{"compound": "monoclinic VTi4Se8", "space_group": "#12", "method": "PET-OMat-S (machine-learned potential)", "formation energy [eV/atom]": -1.09}
{"compound": "cubic BiSnAu", "space_group": "#215", "method": "HSE06", "calculated band gap [eV]": 0.00}